First-principles data

When ordered Sr0.5Ca0.5Si2(100) surface [I-4m2] (film 8.6 angstroms in thickness) is calculated with PBEsol, the average DOS within approximately ±0.2 eV of the Fermi level is 0.351 states/eV per atom.
When Al1 Co2 Ni1 [R3m] is calculated with PBEsol, the average DOS within approximately ±0.2 eV of the Fermi level is 1.069 states/eV per atom, the spin polarisation near the Fermi level is -45.79 % and the largest atomic spin magnetic moment is 1.698 μB.
We ran MS0 on a (010) film of LaIrAl (about 8 Å thick (on the ordered crystal's own axes), with Ga for the outermost Al) and found that its average DOS within approximately ±0.2 eV of the Fermi level is 0.703 states/eV per atom.
We ran r2SCAN+rVV10 on Ca1 Ni1 Si2(11-20) surface [P6_3/mmc] (film 3.8 angstroms in thickness) and found that its average DOS within approximately ±0.2 eV of the Fermi level is 0.733 states/eV per atom.
When the (100) surface of Pd5Au2Zn2 [C2/m] (11.2 Å film) is calculated with WC, the average DOS within approximately ±0.2 eV of the Fermi level is 0.540 states/eV per atom.
When the (110) surface of RhInBi [F-43m] (11.4 Å film) is calculated with SG4 (remark: doubtful), the average DOS within approximately ±0.2 eV of the Fermi level is 0.515 states/eV per atom.
When SrMg2Sn2 [P4/nmm] is calculated with MS-PBEl, the average DOS within approximately ±0.2 eV of the Fermi level is 0.188 states/eV per atom.
When Al1 Co2 Zr2(010) surface [Immm] (film 7.8 angstroms in thickness) is calculated with r2SCAN+rVV10, the average DOS within approximately ±0.2 eV of the Fermi level is 0.645 states/eV per atom.
We ran r2SCAN on Ga1 La1 Pd2(11-20) surface [R-3m] (film 8.8 angstroms in thickness) and found that its average DOS within approximately ±0.2 eV of the Fermi level is 0.641 states/eV per atom.
When La2 Mg1(001) surface [Cmcm] (film 8.6 angstroms in thickness) is calculated with vdW-DF (remark: doubtful: the cells may differ in a second way, such as a distortion that only some of them made, so their differences needn't come from the stated change), the average DOS within approximately ±0.2 eV of the Fermi level is 1.573 states/eV per atom.
We ran PBEsol on Ag2 Nb3 Se6 Te1(010) surface [Amm2] (film 10.2 angstroms in thickness) (remark: doubtful) and found that its average DOS within approximately ±0.2 eV of the Fermi level is 0.289 states/eV per atom.
We ran PBEsol on ordered InP0.4Sb0.6(010) surface [Immm] (film 11.5 angstroms in thickness) and found that its average DOS within approximately ±0.2 eV of the Fermi level is 0.349 states/eV per atom.
We ran r2SCAN on Co5 Pt2 [C2/m] and found that its average DOS within approximately ±0.2 eV of the Fermi level is 0.812 states/eV per atom, its spin polarisation near the Fermi level is -66.13 % and its largest atomic spin magnetic moment is 2.043 μB.
We ran r2SCAN on As1 Ba4 Se2(010) surface [Cmcm] (film 15.1 angstroms in thickness) (remark: doubtful) and found that its average DOS within approximately ±0.2 eV of the Fermi level is 0.562 states/eV per atom.
When Au6 Ca2 Sb1 [P-3m1] is calculated with HSE06, the average DOS within approximately ±0.2 eV of the Fermi level is 0.257 states/eV per atom.
We ran rev-vdW-DF2 on La3 P2 Pt3(010) surface [Cmcm] (film 11.0 angstroms in thickness) and found that its average DOS within approximately ±0.2 eV of the Fermi level is 0.500 states/eV per atom.
We ran r2SCAN+SOC on Al2 Ir1 Mg4 Pt1(11-20) surface [P-6m2] (film 10.8 angstroms in thickness) and found that its average DOS within approximately ±0.2 eV of the Fermi level is 0.493 states/eV per atom.
We ran PBEsol on a (101)-oriented film of Ag1 Pt4 (film thickness ~10 Å, {531}-oriented with respect to the parent cubic axes, Pd in place of the outermost Pt) and found that its average DOS within approximately ±0.2 eV of the Fermi level is 1.472 states/eV per atom.
We ran BEEF-vdW on La1 Pd6 Te2(100) surface [I4mm] (film 4.1 angstroms in thickness) and found that its average DOS within approximately ±0.2 eV of the Fermi level is 0.632 states/eV per atom.
We ran WC on V1 W3 [Fm-3m] and found that its average DOS within approximately ±0.2 eV of the Fermi level is 0.422 states/eV per atom and its Fermi velocity averaged over the Fermi surface is 7.016 10⁵ m/s.
We ran r2SCAN+rVV10 on tetragonal Sr2FeReO6 (remark: doubtful) and found that its average DOS within approximately ±0.2 eV of the Fermi level is 0.247 states/eV per atom, its spin polarisation near the Fermi level is -100 % and its largest atomic spin magnetic moment is 3.852 μB.
When Co1 Nb1 Ru1 [P6_3/mmc] is calculated with r2SCAN, the average DOS within approximately ±0.2 eV of the Fermi level is 0.683 states/eV per atom.
When Al1 Ta2 W1 [P4/mmm] is calculated with PBEsol, the average DOS within approximately ±0.2 eV of the Fermi level is 0.542 states/eV per atom, the Fermi velocity averaged over the Fermi surface is 3.829 10⁵ m/s, the modulus of rigidity (Hill average) is 91.45 GPa, the Hill Young's modulus EH is 239.2 GPa, the C11 is 291.1 GPa and the C12 is 179.4 GPa.
When Co2 Cu5(110) surface [I4/mmm] (film 8.8 angstroms in thickness) is calculated with PBEsol, the average DOS within approximately ±0.2 eV of the Fermi level is 0.646 states/eV per atom, the spin polarisation near the Fermi level is -43.87 % and the largest atomic spin magnetic moment is 1.803 μB.
When Au2 In1 La1(11-20) surface [P6_3/mmc] (film 12.0 angstroms in thickness) is calculated with AM05, the average DOS within approximately ±0.2 eV of the Fermi level is 0.696 states/eV per atom.
When Ag2 Cl1 F2 [Fddd] is calculated with HSE06, the average DOS within approximately ±0.2 eV of the Fermi level is 0.445 states/eV per atom.
When Ba1 Pd1 Zn2(001) surface [Cmcm] (film 3.8 angstroms in thickness) is calculated with r2SCAN, the average DOS within approximately ±0.2 eV of the Fermi level is 0.208 states/eV per atom.
We ran PBEsol on the (110) surface of Sc3CP [Cmcm] (13.3 Å film) and found that its average DOS within approximately ±0.2 eV of the Fermi level is 0.923 states/eV per atom.
We ran HSE06 on the (110) surface of TiPtAu [I4mm] (11.8 Å film) and found that its average DOS within approximately ±0.2 eV of the Fermi level is 0.393 states/eV per atom.
We ran HSE06 on Br1 Cu1 O2(11-20) surface [R-3m] (film 7.9 angstroms in thickness) and found that its average DOS within approximately ±0.2 eV of the Fermi level is 0.199 states/eV per atom, its spin polarisation near the Fermi level is 7.34 % and its largest atomic spin magnetic moment is 0.940 μB.
When a (101) film of MgZr2Au3 (about 12 Å thick ({301} on the underlying tetragonal axes), with Hg for the outermost Au) is calculated with HISS, the average DOS within approximately ±0.2 eV of the Fermi level is 0.601 states/eV per atom.
We ran HSE06 on Cu2 Hf1(10-11) surface [P6/mmm] (film 15.6 angstroms in thickness) and found that its average DOS within approximately ±0.2 eV of the Fermi level is 0.472 states/eV per atom.